Calculated properties

compound, space group, case, functional, remark, result
neutral complex [Ru(NO3)(OH)3(H2O)2] in water, -, "octahedral, triplet, ligand bound by 1 O; ligand, in any protonation state: nitrate", ωB97M-V/SMD//B3LYP-D4 with no outer waters, -, q_IAO(Ru) 1.64 e; intrinsic atomic orbital (IAO) charge of the NO3 ligand -0.72 e; mean IAO charge of the hydroxo ligands -0.42 e; average IAO charge per water ligand 0.16 e; intrinsic atomic orbital (IAO) charge of the most positive hydrogen 0.447 e; N_α − N_β on Ru 1.59
a Si dangling bond (backed by three Si) near the interface of HfSiO4 on Si(001), -, "0.6 Å into the Si from interface 1, the upper (001) face of Si against HfSiO4, total charge 0, reaction: Si• + H2S → Si-SH + H", HSE06 + transition-state theory with a kT/h prefactor, "one path at one site in one model; a route with other bond changes is lower; the released atom ends up bonded, not free; an end point may not be fully relaxed; more than one step, with one saddle converged; not checked against measurements", log10(k_rev/s⁻¹) with zero-point energy correction at 125 °C 9.5; log10(k_rev/s⁻¹) with zero-point energy correction at 400 °C 11.1
single B atom inserted into amorphous Al60Ti40, -, "in one cell, at the most stable site, with nearby atoms Al 2.18, Al 2.23, Ti 2.34, Ti 2.38, Ti 2.41, Al 2.42, Ti 2.42, Al 2.44 Å away", r2SCAN, "a most stable site has a host atom moved to another place, and a lower one may have been missed; a learned potential made the glass", B Bader charge -2.94 e; approximate partial atomic volume of boron -6.5 Å3; change in supercell magnetic moment upon B insertion -1.15 μB; maximum host-atom displacement (Al atom) 1.65 Å
diffusion of H along the Σ9 (221)[1-10] symmetric tilt grain boundary of fcc Cu, -, -, r2SCAN, this method missed its lab check, "sum of migration energy along [1-10] and any defect formation energy 0.16 eV; sum of migration energy along [11-4] and any defect formation energy 0.42 eV; minimum activation energy over directions, referenced to bulk diffusion -0.20 eV; activation enthalpy of s·δ·D_gb relative to volume diffusion, lowest-energy direction -0.40 eV"
O-vacancy–2H complex near the interface of an Al2SiO5 overlayer on GaN(0001), -, "0.8 Å into the amorphous Al2SiO5 from interface 1, the Ga face, (0001), of GaN against Al2SiO5", r2SCAN, one site in one model; this method missed its lab check, "equilibrium Ga-H bond length, charge state +2 1.559 Å; harmonic Ga-H stretch wavenumber, charge state +2 1949 cm⁻¹; Ga-H stretching-mode wavenumber including anharmonicity, charge state +2 1899 cm⁻¹; harmonic Ga–²H stretching frequency, charge state +2 1388 cm⁻¹; anharmonic Ga–D stretching-mode wavenumber (q = +2) 1363 cm⁻¹"
hydroxylated m-ZrO2(-111) at a bridging OH coverage of 4.5 nm⁻², -, "C atom (bonded to 3 H and C) of intact adsorbed Si(nPr)Cl3, coverage 0.75 per nm²", PBEsol ΔSCF on r²SCAN+rVV10 geometries, "its lab check passed, but had no case like this; partly dissociated, with a bond stretched by over 18%; at best metastable, as a reacted form is lower; a bond of the surface opens", "C 1s BE (vs. E_vac of the adsorbate-free surface, one-point calibration to experiment) 289.33 eV"
beta-Si3N4, P63/m, "Hf on Si's site next to interstitial O, charge -1, spin 1/2, about C1 symmetry, nucleus: O with 1 Si at 1.79 Å, 1 Hf at 2.04 Å and 1 N at 2.06 Å, part of the defect and with the most spin", DD-PBE0 on HSE06 geometries, this charge is never the stable one, ¹⁷O Fermi contact term -38.5 MHz; uniaxial hyperfine constant b of the oxygen-17 nucleus (A∥ = a + 2b) -81.0 MHz; quadrupolar coupling constant χ of oxygen-17 -6.20 MHz; integrated spin magnetization in the atom's Voronoi volume 0.489 electrons
H-passivated GaN(000-1), -, "neutral Sc atom on Ga's site, H on three top atoms in four, 1.05 nm² cell", r²SCAN+rVV10, -, Bader charge of Sc in the first subsurface layer 1.91 e; QTAIM charge of the Sc atom in the fourth atomic layer 1.91 e; Bader charge of the Sc atom in the sixth atomic layer 1.90 e
homogeneous gas-phase silylation step SnCl2 + SiH2Cl2 → Sn(SiHCl2)Cl + HCl, -, -, ωB97M-V//ωB97X-D3(BJ), -, Eckart tunneling correction factor for the highest transition state at 100 °C 1.6; Eckart tunneling correction factor for the highest transition state at 200 °C 1.3; Eckart tunneling correction factor for the highest transition state at 300 °C 1.2; Eckart tunneling correction factor for the highest transition state at 400 °C 1.2
reaction Ta(HN(CH3)2)(N(CH3)2)4(NH)* → Ta(N(CH3)2)4(NH)* + HN(CH3)2* on N-terminated ε-TaN(10-11), -, -, optB88-vdW//rev-vdW-DF2, this method puts whole depositions too far uphill, reaction energy with each species adsorbed separately -2.94 eV
monoclinic HfO2, P21/c, "Mg on Hf's site next to interstitial H, net spin 0 μB at charge +1 and 1 μB at charge 0", HSE06, one charge is never the lowest (negative U); one vibration describes it poorly; such values missed their lab check, "effective phonon energy ħΩ in charge state +1, along the +1/0 configuration coordinate 78 meV; effective phonon energy ħΩ in charge state 0, along the +1/0 configuration coordinate 29 meV"
gas-phase ion-pair formation e⁻ + LaCl2(OtBu) → LaCl(OtBu)⁺ + Cl⁻ + e⁻, -, -, B2GP-PLYP-D3(BJ)//ωB97X-D3(BJ), not checked against measurements, thermochemical onset at 0 K 6.95 eV
"hydroxylated wurtzite ZnO(0001), with 5.6 bridging OH per nm²", -, "recoil ejection of Zn from the surface, kick along the outward normal to the Zn atom, which has 4 Zn-O bonds to the surface and lies 2.37 Å below the highest atom, 1.08 nm² cell at 0 K, one trajectory after a recoil of 12.24 eV, the departing fragment being the kicked atoms with any ligands that hung on them, less any that have broken away", r²SCAN molecular dynamics, -, maximum force holding the departing fragment back 5.83 eV/Å; fragment rise at F_max 0.94 Å
gallium mononitride, -, "nearest-neighbor V_Ga–Ge_Ga pair, net spin 1 μB at charge -1 and 0 μB at charge -2", r2SCAN, such values missed their lab check, "relaxation energy in charge state -1, from the equilibrium geometry of charge state -2 0.35 eV; mean number of phonons emitted (Huang–Rhys factor) on relaxing in charge state -1 from the charge -2 geometry 7.7; effective phonon energy ħΩ in charge state -1, along the -1/-2 configuration coordinate 34 meV; relaxation energy in charge state -2, from the equilibrium geometry of charge state -1 0.52 eV; mean number of phonons emitted (Huang–Rhys factor) on relaxing in charge state -2 from the charge -1 geometry 11; effective phonon energy ħΩ in charge state -2, along the -1/-2 configuration coordinate 41 meV"
orthorhombic nickel monosilicide, Pnma, V_Ni–Br complex, RPBE on rescaled r²SCAN geometries, "not checked against measurements; the small cell strains the interstitial, raising its energy", log₁₀(N_vac/N_host) for a trapped Br fraction of 0.5 at T = 100 °C -24.2; log₁₀(N_vac/N_host) for a trapped Br fraction of 0.5 at T = 400 °C -13.6; log₁₀(N_vac/N_host) for a trapped Br fraction of 0.5 at T = 800 °C -8.7
Se on Si's site near the interface of pseudomorphic Si0.75Ge0.25 on Si(001), -, "2.1 Å into the Si0.75Ge0.25 from interface 1, at a site bonded to 4 Si, Fermi level at the VBM of Si0.75Ge0.25, against trigonal Se and Si", HSE06, one site in one model; not checked against measurements, "formation energy, charge state +2 0.75 eV; formation energy, charge state +1 1.05 eV; formation energy, charge state 0 1.70 eV"